r²SCAN gives the Zr3NbN3 (110) surface (Cmcm) (12.6 Å film) an electronic DOS in a window of about ±0.2 eV centered on the Fermi energy of 0.658 states/eV per atom. HISS predicts that Ti5Ru4Al (P4/mmm) has an electronic DOS in a window of about ±0.2 eV centered on the Fermi energy of 0.384 states/eV per atom. HSE predicts that SrMg4 (I4/m) has an electronic DOS in a window of about ±0.2 eV centered on the Fermi energy of 0.408 states/eV per atom. HSE predicts that the Ni2B (110) surface (Fm-3m) (8.5 Å film) has an electronic DOS in a window of about ±0.2 eV centered on the Fermi energy of 0.186 states/eV per atom. r²SCAN predicts that Y3PdAl5 (P-62m) has an electronic DOS in a window of about ±0.2 eV centered on the Fermi energy of 0.291 states/eV per atom. r²SCAN gives the La3AgAl3Ge2 (10-10) surface (P-62m) (6.3 Å film) an electronic DOS in a window of about ±0.2 eV centered on the Fermi energy of 0.339 states/eV per atom. r2SCAN+SOC gives MgSc2Hf (R-3m) an electronic DOS in a window of about ±0.2 eV centered on the Fermi energy of 1.178 states/eV per atom and an avg. Fermi velocity v_F of 1.923 10⁵ m/s. vdW-DF2 gives PrRuSi2 (P21/m) an electronic DOS in a window of about ±0.2 eV centered on the Fermi energy of 1.565 states/eV per atom, a spin polarization around the Fermi energy of 71.58 % and a maximum local spin moment of 1.979 μB.